Task: estimate the r2SCAN result for an O atom (bonded to 2 In and 1 Zn; 3.98 Å from the defect) at interstitial H (charge +1; as a hydroxyl; nearest metals Zn at 2.4 Å, Ga at 2.5 Å, Zn at 2.5 Å, In at 2.9 Å and In at 3.1 Å) in amorphous oxide with a metal composition of In:Ga:Zn = 3:2:1 (remark: such values missed their lab check; a learned potential made the glass).
Answer: ¹⁷O quadrupolar coupling constant C_Q 4.34 MHz and quadrupolar asymmetry parameter ηQ 0.32